{"formula": "amorphous HfO2 with 6.7 F per nm²", "case": "F atom (bonded to Xe) of intact adsorbed XeF2, coverage 0.84 per nm²", "xc": "r2SCAN ΔSCF on r2SCAN+rVV10 geometries", "remark": "its lab check passed, but had no case like this; one small patch, and a learned potential made the glass; the surface is metastable, as it has a lower form; at best metastable, as a reacted form is lower; less sure, as electrons probably drifted into a level that the hole pulls down", "E_B(F 1s) (adsorbate-free surface E_vac = 0, calibrated to one experimental line) [eV]": 690.87}
{"formula": "the second intermediate in the aqueous cleavage of the Si-O bond of SiF3-OSi(OH)3 (a cluster model of SiO2) by water", "case": "2 further explicit waters, in pure water, associative path; at this point: adduct", "xc": "ωB97M-V/SMD//B3LYP-D4", "bond order (Wiberg) of the Si–O linkage to the departing fragment": 0.66, "charge of the central Si in Knizia's intrinsic atomic orbital scheme [e]": 2.02, "IAO charge q(O) of the leaving atom [e]": -1.03}
{"formula": "W", "sg": "Pm-3n", "case": "Ca impurity", "xc": "DFT-r2SCAN", "remark": "this method missed its lab check on differences between solutes", "equilibrium vacancy-mechanism diffusion activation energy Q, measured from its lowest-energy site [eV]": 5.93}
{"formula": "B absorbed interstitially below the ferromagnetic Ni(100) surface", "case": "B areal density 1.8 nm⁻², energetically preferred site between 2.15 and 4.3 Å deep", "xc": "BEEF-vdW on rescaled rev-vdW-DF2 geometries", "remark": "the same calculation in rev-vdW-DF2 missed its lab check on pure metals", "boron absorption energy (gas reference: BH₃ minus 3/2 H₂, negative for exothermic uptake) [eV]": -0.71, "relative energy (on-surface boron taken as zero) [eV]": 0.73}
{"formula": "the reaction CHC* → CH* + C* on Al-terminated D023-ZrAl3(110)", "xc": "harmonic transition-state theory on r2SCAN+rVV10//rev-vdW-DF2", "remark": "the same calculation in rev-vdW-DF2 missed its lab check on barriers; the saddle has no imaginary mode on a rigid slab", "200 °C forward rate constant, log10(k/s⁻¹)": -0.6, "300 °C forward rate constant, log10(k/s⁻¹)": 1.8, "400 °C forward rate constant, log10(k/s⁻¹)": 3.5, "common logarithm of the rate constant of the back reaction in s⁻¹ per site, at 300 °C and unit coverages": -0.7}
{"formula": "the reaction SiBr2N(CH3)2* → SiBrN(CH3)2* + Br* on Si-terminated Mo5Si3(110)", "xc": "harmonic transition-state theory on rev-vdW-DF2", "remark": "this method missed its lab check on barriers", "200 °C forward rate constant, log10(k/s⁻¹)": 10.2, "300 °C forward rate constant, log10(k/s⁻¹)": 10.7, "400 °C forward rate constant, log10(k/s⁻¹)": 11.1, "common logarithm of the rate constant of the back reaction in s⁻¹ per site, at 300 °C and unit coverages": 2.6}
{"formula": "α-Al₂O₃", "case": "Tc-for-Al substitution, charge -1, spin 1/2, about C3 symmetry, nucleus: Al with 6 O at 1.85 to 2.00 Å, 3.54 Å from the atom with the most spin, mean of 3 alike", "xc": "DFT-HSE06", "remark": "the isotropic part lacks core polarization", "smallest-magnitude principal value of the ²⁷Al hyperfine tensor [MHz]": 2.99, "aluminum-27 A-tensor principal value ranked second by magnitude [MHz]": 3.12, "largest-magnitude principal component of A(²⁷Al) [MHz]": 5.02}
{"formula": "B1 PbS", "case": "Li interstitial defect, best-case growth conditions for incorporation, μ_Li = -1.6 eV with the elemental standard state as zero", "xc": "r2SCAN+rVV10 with HSE06 band edges + a hydrogenic model with r2SCAN's band mass", "remark": "a lower state may be missing; not checked against measurements", "defect formation energy at the valence band maximum (q = 0) [eV]": 1.18}
{"formula": "F-terminated wurtzite ZnO(10-10) with 11.9 F/nm²", "case": "ligand transfer F* + MoO2Cl2 → Cl* + MoO2FCl, which hands Cl to a top Zn atom (originally bonded to 4 F and 1 O), simulation cell with a 1.34 nm² cross-section parallel to the surface", "xc": "transition-state theory on HSE06-D3(BJ)//r2SCAN+rVV10", "remark": "r2SCAN+rVV10 missed its lab check on barriers; a lower path may exist; other bonds change too; the surface is metastable, as it has a lower form", "log10 of the rate of passing over the activation barrier in s⁻¹ per available site, gas reactant at 1 Torr, 250 °C": 4.2, "log10 of the rate of passing over the activation barrier in s⁻¹ per available site, gas reactant at 1 Torr, 350 °C": 3.6, "log10(k/s⁻¹) from the adsorbed state at 150 °C": 8.0, "log10(k/s⁻¹) from the adsorbed state at 250 °C": 9.0, "log10(k/s⁻¹) from the adsorbed state at 350 °C": 9.7}
{"formula": "Mo", "sg": "Im-3m", "case": "Ru-H pair (Ru on Mo's site and interstitial H), 108-site supercell, 4.76 Å apart, sharing 1 host neighbour, H beside 4 Mo", "xc": "DFT-r2SCAN", "remark": "not checked against measurements", "pair binding energy (positive when binding is favorable) [eV]": 0.021}
{"formula": "amorphous phase of GeS₂", "case": "one Xe atom, bottleneck geometry for a single cell: centre to nearest atom of the empty glass 2.1 Å, shortest guest–glass separation Xe···S 3.35 Å", "xc": "r2SCAN+rVV10", "remark": "not checked against measurements; a learned potential made the glass; bonds of the glass change; the top is approximate, as no saddle converged", "energy barrier for permeation from the gas phase to the highest saddle point on the most favourable path through the glass [eV]": 0.90, "energy barrier for diffusion along the easiest path through the glass (highest point minus lowest-energy site) [eV]": 1.07, "ZPE correction to the permeation barrier [eV]": 0.01}
{"formula": "S transport along the Σ7 symmetric tilt grain boundary of fcc Ir (boundary plane (321), tilt axis [-111])", "xc": "DFT-PBEsol", "remark": "the same calculation in r2SCAN missed its lab check", "migration energy of the S–vacancy pair on Ir sites along [-111] [eV]": 1.81, "migration energy of the S–vacancy pair on Ir sites along [1-45] [eV]": 2.10, "E_m(S_i) along [-111], interstitial or interstitialcy [eV]": 1.32, "E_m(S_i) along [1-45], interstitial or interstitialcy [eV]": 1.88}